When AlN:Nd (16.7 cat%), layered hexagonal structure with the layers fixed flat (stress-free, one quasi-random Al40Nd8N48 cell) is calculated with r²SCAN+rVV10 (remark: not checked against measurements), the energy relative to the wurtzite phase is 302.2 meV per formula unit.

We ran rev-vdW-DF2 on Pt in place of one Al atom 5.3 Å below the Al-terminated Al3Ta(110) surface and found that its height of Pt above the clean surface's top atoms is -5.37 Å, its displacement of Pt from the lattice site is 0.03 Å, its distance from Pt to the nearest Al is 2.64 Å, its distance from Pt to the nearest Ta is 2.92 Å, its Bader charge of Pt is -2.69 e and its largest displacement of a host atom is 0.12 Å.